RPBE//r2SCAN+rVV10 predicts that the etch step (*Si)2(*SiCl)Si• + NF3(g) → (*Si)2(*SiCl)SiF + NF2(g) (the dangling bond taking F from NF3) on Si(100)-(2×1), with one Cl on each dimer atom (1.18 nm² cell) (remark: r2SCAN+rVV10 missed its lab check on barriers; semilocal DFT tends to lower or remove radicals' barriers) has an E(TS) − E(adsorbed reactants) of 0.08 eV, a barrier height relative to the separated reactants of 0.16 eV, a transition-state energy relative to the adsorbed products of 3.05 eV and a maximum energy increase from any state to any later state along the reaction path, counting desorption of 0.16 eV.

LAK + Boltzmann transport with a constant mean free path gives Be$_2$Hf (P6/mmm) (r2SCAN structure) (remark: the same calculation in r2SCAN missed its lab check; the lattice has imaginary phonons at 295 K in one or more functionals) a single-band carrier concentration at 295 K from the absolute value of the mean R$_H$ of 3.79 ×10²² cm⁻³ and a ratio of Hall mobility to mean free path (in nm) at 295 K of 1.85 cm2/V·s.

PBEsol on rescaled r2SCAN geometries gives an isolated [110] wire in vacuum, 1.26 nm in diameter, of MoSi$_2$ (I4/mmm) (42 atoms per repeat, as Mo14Si28) (remark: not checked against measurements) an excess energy with respect to bulk at 0 K of 0.700 eV per atom and an energy relative to bulk, normalised to the nominal surface area (T = 0 K) of 2.65 J m-2.

r²SCAN gives a Ga atom (neighbours O at 1.81, 1.85, 1.87 and 1.87 Å; nearest metal Zn at 2.80 Å; 2.29 Å from the defect) at an O vacancy (charge +2; the missing O was bonded to 2 In, 1 Ga and 1 Zn; nearest metals In at 2.0 Å, Zn at 2.1 Å, Ga at 2.3 Å, In at 2.8 Å and In at 2.8 Å) in InGaZnO$_4$ (amorphous, quench rate = 3 K/ps) (remark: such values missed their lab check; a learned potential made the glass; includes a lasting rearrangement of the glass) a ⁷¹Ga quadrupolar coupling constant C_Q of 16.1 MHz and an electric field gradient asymmetry parameter of 0.47.

HISS gives interstitial O in amorphous In-Ga-Zn oxide (In:Ga:Zn = 5:1:3) (at a site where it rests at charge 0 as a peroxide ion, with O bonded to Zn at 2.02 Å, Zn at 2.03 Å, In at 2.40 Å, and O bonded to In at 2.13 Å, In at 2.14 Å) (remark: a learned potential made the glass; not checked against measurements, and a related check on crystals missed; one site in one model; includes a lasting rearrangement of the glass) a charge-state transition level (0/−2) under the CBM of 1.19 eV and a charge-state transition level (0/−2) referenced to the VBM of 1.77 eV.

HSE06 + a hydrogenic model with r2SCAN's band mass gives a copper interstitial in InP (remark: a lower state may be missing; less sure for a partly filled d or f shell; this method missed its lab check) a charge-state transition level (+1/0) referenced to the VBM of 1.41 eV and a charge-state transition level (+1/0) under the CBM of 0.00 eV.

HSE06 predicts that a tungsten dopant on a silicon site in 4H-CSi (4H polytype, charge 0, spin 1, on the quasi-cubic site of Si, about C3v symmetry, nucleus: Si with 4 C at 1.87 to 1.91 Å, 3.03 Å from the atom with the most spin, mean of 3 alike) (remark: the isotropic part lacks core polarization) has a ²⁹Si Fermi contact term of -34.5 MHz and a ²⁹Si anisotropic hyperfine parameter b (with A∥ = a + 2b) of -1.50 MHz.

HSE06 on r2SCAN geometries gives an O atom (neighbours Ga at 1.91 Å (which has 5 O), In at 2.10 Å (4 O), In at 2.22 Å (6 O), In at 2.31 Å (6 O); 3.32 Å from the defect) at an O vacancy (charge +1; the missing O was bonded to 1 In and 2 Ga; nearest metals Ga at 1.7 Å, In at 1.9 Å, Ga at 2.6 Å, Ga at 3.3 Å and In at 3.4 Å) in amorphous In-Ga oxide (In:Ga = 1:1) (remark: a learned potential made the glass; this form is never the stable one in HSE06) a l = 0 component of the spin population in the atom's PAW augmentation sphere of 0.003 electrons and an α minus β p-electron population in the atom's PAW sphere of 0.051 electrons.

scalar-relativistic Hartree-Fock predicts that a two-atom system of uncharged Na and Mn in free space (lowest electronic state found, relative to the separate atoms) (remark: not checked against measurements) has a two-body interaction energy at 0.45 Å separation of 780.4 eV, a two-body interaction energy at 0.5 Å separation of 565.8 eV, a two-body interaction energy at 0.6 Å separation of 323.1 eV, a two-body interaction energy at 0.7 Å separation of 203.8 eV, a two-body interaction energy at 0.8 Å separation of 136.3 eV and a two-body interaction energy at 0.9 Å separation of 91.57 eV.

PBEsol gives anatase-type TiO$_2$ doped with 1 Ti-site Ba and 2 O-site F per 8 formula units (lowest arrangement found, stress-free, space group P-42m, the ideal anatase cell's axes a ≤ b, single domain at 0 K and fixed strain) (remark: the same calculation in r2SCAN+rVV10 missed its lab check) a large-signal ε$_r$ (E ∥ b, ±1 MV/cm) of 49.8, a field-induced polarization along b at 1 MV/cm of 4.32 μC/cm² and a volumetric capacitive energy density at 1 MV cm⁻¹ along b of 2.13 J/cm³.

DD-r2SCAN predicts that yttrium at a substitutional site in Ge (net spin 0 μB at charge +1 and 1 μB at charge 0) (remark: it has rearranged away from the named sites; one charge is never the lowest (negative U); such values missed their lab check) has a full width at half maximum of the emission band at 0 K for electron capture at charge +1 of 0.05 eV.

r2SCAN+rVV10 predicts that a substrate-free HfO$_2$ film 8 cation layers thick, cut parallel to the (001) plane of the tetragonal P42/nmc crystal (indexed on a 3.6 × 3.6 × 5.2 Å cell, with 2 H2O taken up on each face per 25 Å² cell) (remark: not checked against measurements) has a total energy of the corresponding bulk phase relative to the bulk m-phase (P21/c) of 127.8 meV per cation.

transition-state theory on r2SCAN+rVV10 gives the etch step HCl(g) → Cl (on 1 Al) + H (on 3 Al) (HCl breaking its H-Cl bond) on clean Al(111) (1.10 nm² cell) (remark: not checked against measurements) a lg(r/s⁻¹) per free surface site at 25 °C, starting from the gas at a pressure of 1 Torr of 3.8, a lg(r/s⁻¹) per free surface site at 250 °C, starting from the gas at a pressure of 1 Torr of 3.7, a lg(r/s⁻¹) per free surface site at 600 °C, starting from the gas at a pressure of 1 Torr of 3.9, a base-10 logarithm of the forward rate constant in s⁻¹ at 25 °C, with the adsorbed state as the initial state of 9.6 and a base-10 logarithm of the forward rate constant in s⁻¹ at 250 °C, with the adsorbed state as the initial state of 10.5.

LAK on r2SCAN geometries predicts that a Zn atom (bonded to 4 O; 3.16 Å from the defect) at interstitial H (charge +1; as a hydroxyl; nearest metals In at 2.5 Å, In at 2.7 Å, In at 2.7 Å, Zn at 2.8 Å and Zn at 2.9 Å) in a-InZnO (In:Zn = 1:1) (remark: such values missed their lab check; a learned potential made the glass; includes a lasting rearrangement of the glass) has a ⁶⁷Zn quadrupole coupling C_Q (eQV_zz/h) of -14.3 MHz.

harmonic transition-state theory on r2SCAN+rVV10//rev-vdW-DF2 predicts that formation of cyclo[CH(SiI)CHCHCHCH]* and I* from cyclo[CH(SiI$_2$)CHCHCHCH]* on the NiSi(111) facet with Ni/Si termination (remark: the same calculation in rev-vdW-DF2 missed its lab check on barriers) has a decadic logarithm of the forward rate coefficient in s⁻¹ at 200 °C of 12.2, a decadic logarithm of the forward rate coefficient in s⁻¹ at 300 °C of 12.5, a decadic logarithm of the forward rate coefficient in s⁻¹ at 400 °C of 12.7 and a log10 of the site-normalized backward rate constant in s⁻¹ at unit coverages, 300 °C of 8.2.

r2SCAN+rVV10 gives SrTiO$_3$ (perovskite, 4 f.u. cell, 1 Zr in place of Ti) (stress-free, space group P1, pseudocubic axes a ≤ b ≤ c) (remark: this method missed its lab check; the cell is polar, so this may be a frozen ferroelectric's response; its symmetry isn't settled; omits the quantum motion that keeps real SrTiO3 non-polar) a soft-mode wavenumber along a of 84 cm-1, a frequency of the soft mode polarized along b of 84 cm-1, a wavenumber of the soft transverse optical phonon polarised along c of 161 cm-1, a soft-mode fraction of the ionic dielectric constant along a of 0.50, a relative weight of the soft mode in the phonon part of the permittivity (E ∥ b) of 0.41 and a Δε$_{soft}$/ε$_{ion}$ along c of 0.19.